With r2SCAN, we obtain for iron cobalt tungsten oxide (FeCo2WO6) (P1) a net spin moment of 1.00 μB per atom.
With r2SCAN, we obtain for KV4Mn3O12 (P1) a net spin moment of 0.90 μB per atom.
With PW91, we obtain for tantalum chromium nitride (TaCrN2) (Pmm2) a net spin moment of 0.05 μB per atom.
With PBE, we obtain for intermetallic FeCoAgPb (F-43m) (at 3 GPa) a net spin moment of 1.05 μB per atom.
Calculations on intermetallic Li4EuLu3Sn4 (P6_3mc) with PBE+U yield a net spin moment of 0.59 μB per atom.
With WC, we obtain for iron lead tantalum oxide (FePb2TaO6) (Fm-3m) (-2% biaxial strain in the (111) plane) (remark: doubtful) a net spin moment of 0.50 μB per atom.
With LDA, we obtain for LiVO2 (I41/amd) a net spin moment of 0.00 μB per atom.
Calculations on titanium tantalum oxide (TiTaO4) (Cmmm) (-3% uniaxial strain along [010]) with PBE yield a net spin moment of 0.12 μB per atom.